orthorhombic Y2CoZn [Amm2, orthorhombic] was studied in r²SCAN, where its field gradient Vzz (Co) equals 3.52 ×10²¹ V/m², its field gradient's asymmetry (Co) equals 0.57, its quadrupole coupling size (Co) equals 35.7 MHz, its highest NQR line (Co) equals 7.39 MHz, its field gradient Vzz (Zn) equals -5.86 ×10²¹ V/m² and its field gradient's asymmetry (Zn) equals 0.78.
Within r2SCAN+rVV10, orthorhombic MnTaTe5 [Cmcm, orthorhombic] is found to have an electrons per atom (filled shells, Mn 3d) of 5.5, a band centre from the Fermi level (filled shells, Mn 3d) of -3.34 eV, an electrons per atom (filled shells, Ta 5d) of 4.0, a band centre from the Fermi level (filled shells, Ta 5d) of -2.87 eV, an electrons per atom (filled shells, Te 5s) of 1.9 and a band centre from the Fermi level (filled shells, Te 5s) of -11.43 eV.